Within RPBE, P at the Rh Σ3 (112)[1-10] symmetric tilt GB (fcc) (one solute atom per 0.71 nm²) (remark: only its sign in r2SCAN was checked against measurements) is found to have a Rice-Wang change in the work of separation per solute atom (negative if embrittling) (solute left where the cleavage finds it) of -0.91 eV.
Within RPBE, C at the Rh(111)/TaN(0001) coincidence interface with N-terminated WC-type TaN (one solute atom per 1.00 nm², matched at 16:13 surface cells, rotated by 13.9°, TaN strained by 1.5% and 1.5%) (remark: the same calculation in r2SCAN missed its lab check; an idealized interface, with no sites tried inside the TaN; the fracture surfaces are metastable) is found to have a Rice-Wang change in the work of separation per solute atom (negative if embrittling) (solute on the Rh fracture surface) of -0.29 eV.